Simulation summary

Q: What does r2SCAN-D4//ωB97X-D3(BJ) give for the gas-phase dissociation WOCl4(OMe2) → WOCl4 + Me2O (remark: not checked against measurements)?
A: The bond dissociation energy at 0 K is 0.66 eV.

Task: estimate the r2SCAN+rVV10//rev-vdW-DF2 result for an adlayer of CH3O on Ni/Si-terminated NiSi(010) (axes b < a < c) (1.16 nm² cell) (remark: not checked against measurements; the surface itself rearranges).
Answer: mean formation energy per adsorbate (8.7 per nm², against CH4(g), H2O(g) and H2(g)) 0.07 eV and mean formation energy per adsorbate (9.5 per nm², against CH4(g), H2O(g) and H2(g)) 0.24 eV

Task: estimate the PBE0-D3(BJ)//ωB97X-D3(BJ) result for the gas-phase dissociation InMe(NiPr2) → In(NiPr2) + CH3 (remark: not checked against measurements).
Answer: bond dissociation energy at 0 K 0.74 eV

Q: What does r2SCAN on r2SCAN+rVV10 geometries give for a free-standing (101) film of 5 cation layers cut from monoclinic (P21/c) Hf0.5Zr0.5O2 (Hf and Zr in alternate planes, bare) (remark: not checked against measurements)?
A: The surface energy (mean of both faces) is 1.7 J/m2, the energy relative to the bulk monoclinic (P21/c) phase is 897.1 meV per cation and the magnitude of the difference between its faces' vacuum levels is 0.70 eV.

Q: What does transition-state theory on rev-vdW-DF2//r2SCAN+rVV10 give for H2O adsorbed on a full inhibitor layer of butanal (bound by butanal + H* → C4H9O*; 3.0 per nm²) on monoclinic ZrO₂(-111), hydroxylated (4.5 bridging OH per nm²) (cell footprint 1.33 nm², gas pressure set to 10 Pa) (remark: r2SCAN+rVV10 missed its lab check on layers' densities and losses)?
A: The log10 of the equilibrium fractional coverage by the intact molecule, ignoring reactions (250 °C) is -1.8.

Q: What does transition-state theory on ωB97M-V//r2SCAN+rVV10 give for the reaction C5H7O2* + H2 → Hacac + H* at a full inhibitor layer of acetylacetone (enol) (bound by Hacac + OH* → C5H7O2* + H2O; 3.1 per nm²) on a-Ta₂O₅ with a surface OH coverage of 4.7 per nm² (cell footprint 1.27 nm², gas pressure set to 10 Pa) (remark: r2SCAN+rVV10 missed its lab check on layers' densities and losses; one patch of a glass that a learned potential made; the loss may only thin the layer; the slab has a lower form)?
A: The log10 of the net rate per site in s⁻¹, ignoring competing reactions (150 °C) is -18.1, the log10 of the net rate per site in s⁻¹, ignoring competing reactions (250 °C) is -12.9, the log10 of the net rate per site in s⁻¹, ignoring competing reactions (350 °C) is -9.4 and the log10 of the net rate per site in s⁻¹, ignoring competing reactions (450 °C) is -7.0.

Task: estimate the r²SCAN result for low-density a-InGaZnO₄ (5.53 g/cm³) with interstitial H (realization no. 4 of the 168-atom cell, electron chemical potential at the CBM, atomic reference ½H₂) (remark: a learned potential made the glass; not checked against measurements).
Answer: formation energy at the most stable site (charge -1, counting only the hydride at -1) 0.57 eV

Task: estimate the ωB97M-V//r2SCAN+rVV10 result for the reaction O-H* + HfCp2Cl2 → O-Hf(C5H5)2Cl* + HCl (HfCp2Cl2 = dichlorobis(cyclopentadienyl)hafnium) at a full inhibitor layer of bis(dimethylamino)dimethylsilane (bound by SiMe2(NMe2)2 + H* → SiC4H12N* + C2H7N; 1.7 per nm²), less one molecule per cell, on amorphous HfO2 with 6.7 OH per nm² (1.19 nm² cell) (remark: not checked against measurements; one patch of a glass that a learned potential made).
Answer: reaction energy (from the separated reactants to the separated products) -0.14 eV

Task: estimate the ωB97M-V without VV10//ωB97X-D3(BJ) result for gaseous Ni(OAc) (name: (acetato)nickel).
Answer: dipole moment 1.88 D

Q: What does HSE06-D3(BJ)//r2SCAN+rVV10 with a CCSD(T) cluster correction give for the etch step (*Ge)2(*GeH)GeH + HCl(g) → (*Ge)2(*GeH)GeCl + H2(g) (HCl replacing H) on Ge(100)-(2×1), with one H on each dimer atom (1.28 nm² cell) (remark: r2SCAN+rVV10 missed its lab check on barriers)?
A: The activation barrier (from the adsorbed state) is 1.45 eV, the transition-state energy (relative to the separated reactants) is 1.25 eV, the reverse barrier (from the adsorbed products) is 1.92 eV and the overall barrier (largest rise from any state to a later one, desorption included) is 1.45 eV.

Q: What does transition-state theory on rev-vdW-DF2//r2SCAN+rVV10 (no better than guessing on published processes) give for the initial uptake of HfCl4 after the inhibitor trimethoxy(propyl)silane (100 Pa; a layer with a one-molecule gap in each cell wherever it stays) on pair of bare Cu(111) and, as its reference, amorphous SiO₂ with 4.1 OH/nm² (precursor pressure of 10 Pa) (remark: this method missed its lab check on sticking probabilities; first steps on ideal surfaces, not a film's selectivity; one patch of a glass that a learned potential made; the limits are for a further step that takes 1 s or no time; the slab has a lower form; this approach missed its lab check on selectivity)?
A: The lower limit of log10 of the uptake rate on Cu(111) over that on SiO2 (150 °C) is -8.7, the lower limit of log10 of the uptake rate on Cu(111) over that on SiO2 (250 °C) is -9.8, the lower limit of log10 of the uptake rate on Cu(111) over that on SiO2 (350 °C) is -10.1, the upper limit of log10 of the uptake rate on Cu(111) over that on SiO2 (150 °C) is 0.1, the upper limit of log10 of the uptake rate on Cu(111) over that on SiO2 (250 °C) is 0.4 and the upper limit of log10 of the uptake rate on Cu(111) over that on SiO2 (350 °C) is 0.9.

Q: What does r2SCAN+rVV10 give for CoCp2 adsorbed on bare Rh(111) (coverage 1.01 × 10¹⁴ cm⁻², molecular state) (remark: the clean slab may have lower forms)?
A: The shortest bond from adsorbate C to surface Rh is 2.19 Å, the largest change in Co-C bond length on adsorption is 0.094 Å and the largest change in C-C bond length on adsorption is 0.058 Å.

Task: estimate the LDA result for the antipolar Pbca phase of ZrO₂ with 18.8% Sn substitution on the cation sublattice (fully relaxed Zr₂₆Sn₆O₆₄ supercell, one special quasi-random structure) (remark: not checked against measurements).
Answer: shortest edge of the pseudocubic cell 4.986 Å, middle edge of the pseudocubic cell 5.031 Å and longest edge of the pseudocubic cell 5.202 Å

Q: What does HSE06-D3(BJ)//r2SCAN+rVV10 give for the ligand transfer F* + HCl → Cl* + HF, which hands Cl to a top Sc atom (originally bonded to 5 F) on ScF₃(100) at its fivefold site (1.62 nm^2 surface supercell) (remark: r2SCAN+rVV10 missed its lab check on barriers; a barrierless path may exist; a higher saddle may lie on the way; a lower path may exist; the saddle covers only a later part of the step; the saddle may be that of another motion)?
A: The activation barrier (from the start of the path) is 0.75 eV, the transition-state energy (relative to the separated reactants) is -0.18 eV and the overall barrier (largest rise from any state to a later one, desorption included) is 0.98 eV.

Q: What does r²SCAN give for interstitial O in amorphous In-Ga-Zn oxide (In:Ga:Zn = 1:1:4) (at a site where it rests at charge 0 as a peroxide ion, with O bonded to Zn at 2.02 Å, Zn at 2.06 Å, In at 2.62 Å, and O bonded to Zn at 2.03 Å, Zn at 2.05 Å, Zn at 2.10 Å) (remark: a learned potential made the glass; not checked against measurements, and a related check on crystals missed; a single hole may be bound too weakly; one site in one model)?
A: The transition level below conduction band (0/-1) is 0.63 eV, the transition level below conduction band (-1/-2) is 0.50 eV, the transition level above valence band (0/-1) is 0.57 eV and the transition level above valence band (-1/-2) is 0.70 eV.

Task: estimate the harmonic transition-state theory on rev-vdW-DF2 result for the reaction H2O* → OH* + H* on Al-terminated Al3Ti(110) (remark: this method missed its lab check on barriers).
Answer: log10 of the forward rate constant in s⁻¹ (200 °C) 8.1, log10 of the forward rate constant in s⁻¹ (300 °C) 8.8, log10 of the forward rate constant in s⁻¹ (400 °C) 9.3, log10 of the backward rate constant in s⁻¹ (300 °C, per site at unit coverages) 1.0 and log10 of the reaction probability per collision from the gas (300 °C) -2.2

Q: What does ωB97M-V//ωB97X-D3(BJ) give for gaseous SiCl(OiPr) (name: chloro(isopropoxo)silicon) (remark: not checked against measurements)?
A: The adiabatic electron affinity is 0.33 eV.

Task: estimate the HSE result for a vacancy–H defect pair (V_Si–Hᵢ) in sinoite (Si₂N₂O) (energetically preferred configuration in each charge state) (remark: not checked against measurements).
Answer: relaxation volume (charge -2, Fermi level at the valence band top) 7.4 Å³ and relaxation volume (charge -2, Fermi level at the conduction band bottom) -11.2 Å³

Task: estimate the binary-encounter-Bethe (BEB) theory on Hartree-Fock orbitals with an ωB97M-V threshold result for gaseous InMe(Me-amd) (name: (N,N'-dimethylacetamidinato)(methyl)indium) (remark: not checked against measurements).
Answer: total electron-impact ionization cross section at 50 eV 19.9 Å², total electron-impact ionization cross section at 70 eV 21.2 Å², total electron-impact ionization cross section at 100 eV 20.7 Å², total electron-impact ionization cross section at 200 eV 16.7 Å², total electron-impact ionization cross section at 500 eV 9.99 Å² and total electron-impact ionization cross section at 1000 eV 6.12 Å²

Task: estimate the ωB97M-V/SMD//B3LYP-D4 with 12 explicit outer waters result for aqueous [Cu(N2H4)(H2O)5]²⁺ (octahedral, doublet, ligand bound by 1 amine N; ligand, in any protonation state: hydrazine).
Answer: total intrinsic atomic orbital charge on the outer waters 0.45 e

Q: What does CCSD(T)//ωB97X-D3(BJ) give for Cl-atom loss on electron ionization of gaseous WF₃Cl₂ (products: WF₃Cl⁺ + Cl + 2 e⁻) (remark: not checked against measurements)?
A: The thermochemical threshold energy at 0 K is 11.92 eV.

Q: What does r2SCAN+rVV10 give for antipolar Pbca-HfO₂ with 3.12% of the host cations replaced by yttrium and 3.12% by niobium (fully relaxed Hf₃₀YNbO₆₄ supercell, one special quasi-random structure)?
A: The mean Bader charge of Y is 2.25 e, the mean Bader charge of Hf is 2.73 e, the mean Bader charge of Nb is 2.88 e and the mean Bader charge of O is -1.36 e.

Task: estimate the scalar-relativistic r2SCAN result for a pair of neutral Ni and Ge atoms in vacuum (head-on impact, CM-frame energies, lowest electronic state obtained) (remark: not checked against measurements).
Answer: distance of closest approach (at 1 eV) 1.622 Å, distance of closest approach (at 3 eV) 1.551 Å, distance of closest approach (at 10 eV) 1.408 Å, distance of closest approach (at 30 eV) 1.219 Å, distance of closest approach (at 100 eV) 0.990 Å and distance of closest approach (at 300 eV) 0.778 Å

Q: What does HSE give for a vacant O site near the interface of the HfO₂/SiO₂ stack on the (110) face of Si (1.6 Å into the amorphous SiO2 from interface 2, the first interface of SiO2 with HfO2, at a site bonded to 2 Si) (remark: one site in one model; this method missed its lab check)?
A: The isotropic Si-29 hyperfine coupling of the atom with the most spin (charge state +1) is -1148.8 MHz.